Within r2SCAN molecular dynamics, the recoil ejection of MoF from the surface of initially bare Mo(110), then modified (added F: 3.6 per nm²) (kick along the outward normal to the group MoF as a whole with ligands that it shared with its neighbours, which has 10 Mo-Mo and 2 F-Mo bonds to the surface and whose Mo lies 1.43 Å below the highest atom, 0.84 nm² cell at 0 K, one trajectory after a recoil of 9.093 eV) is found to have a sphere-integrated magnetic moment on the MoF fragment after 14.61 fs of 0.00 μ_B, a sphere-integrated magnetic moment on the MoF fragment after 29.61 fs of 1.71 μ_B, a sphere-integrated magnetic moment on the MoF fragment after 46.19 fs of 2.79 μ_B, a sphere-integrated magnetic moment on the MoF fragment after 64.3 fs of 3.38 μ_B, a sphere-integrated magnetic moment on the MoF fragment after 85.42 fs of 3.73 μ_B and a sphere-integrated magnetic moment on the MoF fragment after 114.84 fs of 3.65 μ_B.